{"compound": "melt-quenched amorphous InGaZnO₄ (quench rate 270 K/ps)", "system": "In atom (with a share of the trapped electrons; neighbours O at 2.09, 2.10 and 2.15 Å; nearest metal In at 2.68 Å; 1.49 Å from the defect) at an O vacancy (charge 0; the missing O was bonded to 3 In and 1 Ga; nearest metals In at 1.5 Å, In at 2.1 Å, In at 2.4 Å, Ga at 2.8 Å and In at 3.7 Å)", "method": "r²SCAN", "remark": "a learned potential made the glass", "defect-induced increase in the s-electron population of the atom's sphere": 0.10}
{"compound": "ionizing collision of an electron with a free AlH₂Br molecule producing AlHBr + H⁺ + 2e", "method": "PBE0-D3(BJ)//ωB97X-D3(BJ)", "remark": "not checked against measurements", "minimum energy thermochemically required for the reaction at 0 K [eV]": 16.95}
{"compound": "gas-phase reaction Li(thd) → Li + thd", "system": "thd: 2,2,6,6-tetramethyl-3,5-heptanedionato", "method": "r²SCAN-D4//PBE0-D3(BJ)", "remark": "not checked against measurements", "DH_298 (bond dissociation enthalpy) [kJ mol⁻¹]": 475.6}
{"compound": "reactant complex of the gas-phase oxygen transfer Ir(MeCp) + N2O → IrO(MeCp) + N2", "system": "2S+1 = 3", "method": "PW6B95-D3(BJ)//ωB97X-D3(BJ)", "remark": "not checked against measurements; strong spin-orbit coupling is left out", "H − H(separated reactants) at 298 K [kJ mol⁻¹]": -132.4}